{"formula": "PtAl3", "sg": "No. 11", "xc": "DFT-r2SCAN", "(ρλ)_max (worst transport axis) [×10⁻¹⁶ Ω m²]": 20.3}
{"formula": "Hf3Pd12Au", "sg": "P4/mmm", "xc": "DFT-r2SCAN", "(ρλ)_max (worst transport axis) [×10⁻¹⁶ Ω m²]": 45.9}
{"formula": "Sc9Al3O2", "sg": "No. 164", "xc": "DFT-r2SCAN", "(ρλ)_max (worst transport axis) [×10⁻¹⁶ Ω m²]": 32.3, "charge-current spin polarization P_j [%]": 8}
{"formula": "YGa5Al", "sg": "No. 123", "xc": "DFT-r2SCAN", "(ρλ)_max (worst transport axis) [×10⁻¹⁶ Ω m²]": 13.4}
{"formula": "BaCaCuSi3", "sg": "No. 69", "xc": "DFT-r2SCAN", "(ρλ)_max (worst transport axis) [×10⁻¹⁶ Ω m²]": 178}
{"formula": "Hf2ZrSn", "sg": "No. 63", "xc": "DFT-r2SCAN", "(ρλ)_max (worst transport axis) [×10⁻¹⁶ Ω m²]": 44.6}
{"formula": "Pt3Ag", "sg": "No. 166", "xc": "DFT-r2SCAN", "(ρλ)_max (worst transport axis) [×10⁻¹⁶ Ω m²]": 19.8}
{"formula": "AcAgHg", "sg": "No. 187", "xc": "DFT-r2SCAN", "(ρλ)_max (worst transport axis) [×10⁻¹⁶ Ω m²]": 22.6}